## BaPbO3 (space group Imma), N substituting for O (5-fold site), 1 in 18
HSE06 results
theoretical width of the largest electronic gap close to EF: 0.377 eV
theoretical highest occupied to lowest unoccupied eigenvalue gap: 0.377 eV
total spin magnetic moment of the cell: 1 μ_B
highest spin moment of any atom: 0.859 μ_B